MoBr3 adsorbed on Mo(111) / r²SCAN+rVV10//rev-vdW-DF2 (remark: the same calculation in rev-vdW-DF2 missed its lab check; some starts fell apart, so it may be short-lived) / E_ads (negative if bound): -7.74 eV / E_form (ref. Mo(s), HBr(g), H2(g)): -7.30 eV
CoCp(CO)2 adsorbed on hydroxylated monoclinic HfO2(-111), with 2.3 terminal OH, 2.3 bridging OH and 2.3 H2O per nm², coverage 0.76 per nm², intact / r²SCAN+rVV10 (remark: not checked against measurements) / adsorption energy E_ads (negative = exothermic): -0.85 eV
adsorbed H2Se on the hydroxylated (-111) surface of monoclinic ZrO2, with 4.5 bridging OH groups per nm², non-dissociative adsorption, θ = 0.75 nm⁻² / HSE06-D3//r²SCAN+rVV10 (remark: not checked against measurements; at best metastable, as a reacted form is lower in r2SCAN+rVV10) / adsorption energy E_ads (negative = exothermic): -0.79 eV
CH2C(OH)CHCO(ads) on Ru(0001) / optB88-vdW//rev-vdW-DF2 (remark: the same calculation in rev-vdW-DF2 missed its lab check) / E_ads (negative if bound): -3.37 eV / formation energy referenced to gas-phase CH4, H2O and H2: 3.53 eV
HfCl4 adsorbed on bare α-Al2O3(0001), coverage 0.73 per nm², intact / RPBE-D3//r²SCAN+rVV10 (remark: not checked against measurements; at best metastable, as a reacted form is lower in r2SCAN+rVV10) / adsorption energy E_ads (negative = exothermic): -3.69 eV
pyridine adsorbed on dried amorphous SiO2, with strained, exposed Si and 1.4 free OH per nm², non-dissociative adsorption, θ = 0.69 nm⁻² / RPBE-D3//r²SCAN+rVV10 (remark: the same calculation in r2SCAN+rVV10 missed its lab check; one small patch, and a learned potential made the glass; the surface is metastable, as it has a lower form) / adsorption energy E_ads (negative = exothermic): -1.65 eV
N-(trimethylsilyl)dimethylamine on clean Ir(111), non-dissociative adsorption, θ = 0.98 nm⁻² / vdW-DF2 (remark: the same calculation in r2SCAN+rVV10 missed its lab check) / adsorption energy E_ads (negative = exothermic): -0.76 eV
Hf(NEt2)4 adsorbed on β-Si3N4(0001) with 6.0 NH2 and 6.0 NH per nm², coverage 0.67 per nm², intact / ωB97M-V//r²SCAN+rVV10 (remark: not checked against measurements) / adsorption energy E_ads (negative = exothermic): -1.10 eV
MeOH adsorbed on Si0.5Ge0.5(100), with OH on each dimer's Si and H on its Ge, on alternate sides of the row, non-dissociative adsorption, θ = 0.82 nm⁻² / ωB97M-V//r²SCAN+rVV10 (remark: not checked against measurements; one random arrangement of the alloy) / adsorption energy E_ads (negative = exothermic): -0.69 eV
AlMe2(OiPr) adsorbed on bare rutile SnO2(110), non-dissociative adsorption, θ = 0.78 nm⁻² / rev-vdW-DF2//r²SCAN+rVV10 (remark: not checked against measurements; the gap nearly closes, so it's sensitive to the cell and method; depends on the slab's thickness; counts from the monomer, though the vapour can be largely dimers; at best metastable, as a reacted form is lower in r2SCAN+rVV10) / adsorption energy E_ads (negative = exothermic): -3.03 eV
HfCp2Cl2 adsorbed on Si(100)-(2×1), with one H on each dimer atom, non-dissociative adsorption, θ = 0.85 nm⁻² / rev-vdW-DF2//r²SCAN+rVV10 (remark: not checked against measurements) / adsorption energy E_ads (negative = exothermic): -0.54 eV
tBuNH2 adsorbed on bare Ge(100), with buckled dimers (p(2×2)), non-dissociative adsorption, θ = 0.78 nm⁻² / ωB97M-V//r²SCAN+rVV10 (remark: the same calculation in r2SCAN+rVV10 missed its lab check) / adsorption energy E_ads (negative = exothermic): -1.68 eV
Si(OEt)4 adsorbed on bare Cu(111), non-dissociative adsorption, θ = 0.67 nm⁻² / vdW-DF2 (remark: the same calculation in r2SCAN+rVV10 missed its lab check) / adsorption energy E_ads (negative = exothermic): -0.77 eV
SiBr2 adsorbed on Si-terminated C49-TiSi2(021) (axes a < c < b) / optB88-vdW//rev-vdW-DF2 (remark: the same calculation in rev-vdW-DF2 missed its lab check; some starts fell apart, so it may be short-lived) / E_ads (negative if bound): -2.13 eV / formation energy referenced to gas-phase HBr, SiH4 and H2: -2.40 eV
RuO4 on the CH3-modified RuAl(100) slab (aluminum termination, initial CH3 surface density 6.5 per nm²), slab area 1.07 × 10⁻¹⁴ cm² per cell / rev-vdW-DF2 (remark: this method missed its lab check on clean surfaces; the surface itself rearranges; the layer rearranges into a higher form than its reference, and a lower one may exist) / E_ads (negative if bound): -6.15 eV / change in adsorption energy relative to the clean surface (positive = weaker binding): 1.72 eV